| crystal | space group | system | functional | remark | result |
|---|---|---|---|---|---|
| LuScSi2O7 | C2 | neutral Lu interstitial, 33-atom cell | AM05 | - | net spin moment of the cell 0.998 μB; largest spin moment on one atom 0.227 μB |
| BaFe2S3 | Cmcm | (110) facet, 6.8 Å thick layer | DFT (PBE) | doubtful | mean distance to the nearest neighbour 2.323 Å; distance between the film's outermost nuclei 5.456 Å; shortest distance between two atoms 2.150 Å |